DFT results

r2SCAN ΔSCF on r2SCAN+rVV10 geometries run on bare Co(0001), Ru atom (bonded to 6 C, and to 4 Co of the surface) of intact adsorbed RuCp2, coverage 1.19 per nm² (remark: not checked against measurements; partly dissociated, with a bond stretched by over 18%; at best metastable, as a reacted form is lower; about the mean of a spin-split line; less sure for a transition metal in a compound) finished: core-level Ru 3d5/2 binding-energy shift (relative to Ru bonded to 10 C in gaseous RuCp2, after adding the adsorbate-free surface's work function) = -1.10 eV, initial-state part of the Ru 3d5/2 shift (relative to Ru bonded to 10 C in gaseous RuCp2, after adding the adsorbate-free surface's work function) = 2.14 eV, final-state (screening) part of the Ru 3d5/2 shift (relative to Ru bonded to 10 C in gaseous RuCp2, after adding the adsorbate-free surface's work function) = -3.24 eV